Calculated properties

According to HSE12s, a neutral C interstitial defect in triclinic MoTa₇ [P1̄, No. 2] (supercell of 32 atoms) has a DOS within ~0.4 eV of EF of 0.876 states/eV per atom.
According to WC, a film with its surfaces parallel to the (001) planes of GaAg₆Au₅ (film thickness ca. 12 Å, Miller indices {110} in the underlying tetragonal lattice, Li substitution at the outermost Ag positions) (remark: doubtful) has a DOS within ~0.2 eV of EF of 0.329 states/eV per atom.
At the DFT (r2SCAN) level, the monoclinic ordered TlCl₀.₆Br₀.₄ (010) surface [C2/m, No. 12] (8.8 Å thick film) shows a CBM depth below vacuum of 2.4 eV.
According to DFT-PBEsol, orthorhombic Cu₂Y₂Mg₃ [Cmmm, No. 65] has a DOS within ~0.4 eV of EF of 0.675 states/eV per atom.
At the PET-OMat-S (machine-learned potential) level, rhombohedral ZrFe₆Ge₄ [R3̄m, No. 166] (remark: not the ground state; without LO-TO splitting) shows a highest phonon wavenumber at q = 0 (without LO–TO splitting) of 310 cm-1.
At the DFT (r2SCAN) level, As substituting for C in trigonal silver fulminate (AgNCO) [R-3] (1 in 6) shows a total spin moment ms of the cell of 1 Bohr magnetons and a largest single-site spin moment (m_max) of 0.370 Bohr magnetons.
At the r2SCAN+rVV10 level, the tetragonal ordered Sc₀.₅Al₀.₅N (101) surface [P4/nmm, No. 129] (11.5 Å thick film) shows a calculated energy band gap of 0.2 eV.
According to DFT-PBEsol, cubic WLuBa₂O₆ [Fm3̄m, No. 225] (remark: without LO-TO splitting) has a highest phonon wavenumber at q = 0 (without LO–TO splitting) of 798 cm-1.